Calculated properties

crystal; space group; case; functional; remark; result; measured
CdBeSSe; P3m1, #156; -; rSCAN; -; hole effective mass (harmonic mean over directions) 0.511 m_0; -
LiBaAs; P63/mmc; -; PBEsol; -; "hole effective mass (harmonic mean over directions) 0.194 m_0; G_VRH 29.05 GPa; VRH-averaged elastic modulus E 69.86 GPa; elastic constant C11 82.46 GPa; elastic constant C12 16.91 GPa"; -
rock salt CaS; Fm-3m, #225; uniaxial strain ∥ [001]: -1%; WC; -; hole effective mass (harmonic mean over directions) 0.470 m_0; -
zinc blende ZnTe; -; under 1 GPa pressure; PBE+U; -; hole effective mass (harmonic mean over directions) 0.211 m_0; ZnTe (zincblende, F-43m) at ambient pressure: hole mass = 0.6 m_e
hexagonal La2O2S; P-3m1, #164; +2.4% biaxial strain in (0001), no Poisson relaxation; LAK; -; "hole effective mass (harmonic mean over directions) 1.910 m_0; E_strained − E_unstrained 15.39 meV atom⁻¹; mean in-plane stress σ_∥ (positive = tensile) 4.907 GPa"; -
antifluorite Li2O; -; under 5 GPa pressure; PBEsol; doubtful; hole effective mass (harmonic mean over directions) 1.329 m_0; -
Ca3NSb; Pm-3m; -3% biaxial strain in the (111) plane; PBE; doubtful: the gap is so narrow that the bands may be inverted; hole effective mass (harmonic mean over directions) 0.124 m_0; -
Li2CN2; I4/mmm, #139; biaxial ε_∥ = +3%, (001) plane; r²SCAN; -; "hole effective mass (harmonic mean over directions) 1.169 m_0; E_strained − E_unstrained 3.848 meV atom⁻¹; mean in-plane stress σ_∥ (positive = tensile) 1.912 GPa"; -
InGa2P3; I-4m2, #119; fixed InAl2P3 cell; PBEsol; -; hole effective mass (harmonic mean over directions) 0.176 m_0; -
ScGaN2; R3m, #160; -; PBE; -; hole effective mass (harmonic mean over directions) 0.840 m_0; -
rhombohedral KNbO3; R3m, #160; under 2 GPa pressure; WC; doubtful; hole effective mass (harmonic mean over directions) 1.480 m_0; -
rock salt MgSe; -; uniaxial strain ∥ [110]: +3%; PBEsol; -; "hole effective mass (harmonic mean over directions) 0.326 m_0; G_VRH 42.22 GPa; VRH-averaged elastic modulus E 102.8 GPa; E_strained − E_unstrained 5.643 meV atom⁻¹; longitudinal stress in uniaxial tension (+) or compression (−) 2.910 GPa"; -
zinc blende ZnO; -; -; revPBE+D3(BJ); -; hole effective mass (harmonic mean over directions) 0.411 m_0; ZnO (wurtzite, P63mc): hole mass = 0.59 m_e
CaC2; I4/mmm; at 5 GPa; PBE; doubtful; hole effective mass (harmonic mean over directions) 2.183 m_0; -
SiC; P-6m2, #187; -; PBEsol; -; "hole effective mass (harmonic mean over directions) 0.547 m_0; G_VRH 157.8 GPa; VRH-averaged elastic modulus E 374.6 GPa; elastic constant C11 475.0 GPa; elastic constant C12 90.49 GPa"; "SiC (phase not stated): shear modulus = 192 GPa, Young's modulus = 400 GPa (fibre); SiC (α, hexagonal, P63mc): hole mass = 1 m_e"
LiF; Fm-3m; +1% biaxial strain in the (111) plane, other dimensions held; PBEsol; doubtful; hole effective mass (harmonic mean over directions) 2.297 m_0; -
cubic BAs; -; +3% biaxial strain in (001), no Poisson relaxation; GFN1-xTB (tight binding); -; "hole effective mass (harmonic mean over directions) 0.192 m_0; E_strained − E_unstrained 25.77 meV atom⁻¹; mean in-plane stress σ_∥ (positive = tensile) 9.784 GPa"; -
InScAl2N4; R-3m, #166; -; PBEsol; -; "hole effective mass (harmonic mean over directions) 0.684 m_0; G_VRH 148.0 GPa; VRH-averaged elastic modulus E 363.8 GPa; elastic constant C11 443.7 GPa; elastic constant C12 129.9 GPa"; -
GaAl3Sb4; I-42m; -; r²SCAN; -; hole effective mass (harmonic mean over directions) 0.173 m_0; -
Ca4TeS3; Pm-3m, #221; -; LDA; -; hole effective mass (harmonic mean over directions) 0.372 m_0; -
zinc-blende AlAs; F-43m; -2.4% uniaxial strain along [110]; PBEsol+D3; -; hole effective mass (harmonic mean over directions) 0.236 m_0; -
rock-salt NaF; Fm-3m; -1% uniaxial strain along [110]; PBE+D3; -; "hole effective mass (harmonic mean over directions) 2.411 m_0; E_strained − E_unstrained 0.268 meV atom⁻¹; longitudinal stress in uniaxial tension (+) or compression (−) -0.676 GPa"; -
KO3Br; R3m; -; r²SCAN; -; hole effective mass (harmonic mean over directions) 1.475 m_0; -
Cs2AgSbCl6 double perovskite; Fm-3m, #225; +3.6% biaxial strain in (111), no Poisson relaxation; GLLB-SC; -; hole effective mass (harmonic mean over directions) 0.544 m_0; -